First-principles data

According to r2SCAN+rVV10, KGdBeSe3 (Cmcm) has an EFG Vzz (K) of 0.45 ×10²¹ V/m², an EFG asymmetry parameter η at the K site of 0.54, a K quadrupolar coupling constant CQ (absolute value) of 0.661 MHz, a maximum potassium nuclear quadrupole resonance (NQR) frequency of 0.346 MHz, an EFG Vzz (Gd) of 8.39 ×10²¹ V/m² and an EFG asymmetry parameter η at the Gd site of 0.27.

According to DFT-r2SCAN, tetragonal Sc₅Ir₄Si₁₀ (P4/mbm, No. 127) has a volume per atom of 16.4 Å^3/atom.

According to DFT-r2SCAN, tetragonal ZrCuAu (I4mm, No. 107) has a N(EF) of 0.33 per eV per atom.

At the DFT-HSE06 level, rhombohedral BaZn(SeO₄)₂ (R3̄, No. 148) shows a theoretical bandgap energy of 5.37 eV.

According to DFT-r2SCAN, tetragonal VCo₂Ga₃ (P4/mmm, No. 123) has a max. atomic-sphere spin moment ms of 1.71 μB.

At the r2SCAN+U+rVV10 level, monoclinic MnBr₂·4H₂O (P2₁/c, No. 14) shows an EFG Vzz (Mn) of 0.68 ×10²¹ V/m², an EFG asymmetry parameter η at the Mn site of 0.81, a Mn quadrupolar coupling constant CQ (absolute value) of 5.46 MHz and a maximum manganese nuclear quadrupole resonance (NQR) frequency of 1.49 MHz.

At the DFT-r2SCAN level, cubic W₇Mo (Im3̄m, No. 229) shows a 5d-projected electron count per W site in the occupied bands of 4.9, a centroid of the occupied W 5d PDOS (EF = 0) of -3.22 eV, a 4d-projected electron count per Mo site in the occupied bands of 5.2 and a centroid of the occupied Mo 4d PDOS (EF = 0) of -3.16 eV.

At the DFT-r2SCAN level, hexagonal LiAtO₃ (P6₃, No. 173) shows a ΔE(VB1–VB2) of 0.27 eV.